First-principles data

Compound & Space group & System & Method & Remark & Binding energy E$_b$ of the defect pair (negative for attraction) [eV] \\
\hline
Ta3Co6AsP5 & P31c & far pair & PET-OMat-S (machine-learned potential) & - & -0.035 \\
Li$_{18}$Th$_9$As$_{16}$Se$_2$ & R3m, No. 160 & distant pair & PBEsol & doubtful & 0.059 \\
Pb6SnPTe6 & P1 & close pair & GFN1-xTB (tight binding) & doubtful & 0.810 \\
Zr$_6$NiSi$_5$ & C2/m, No. 12 & small pair separation & HISS & doubtful: it includes the strain energy of another functional's geometry & 1.506 \\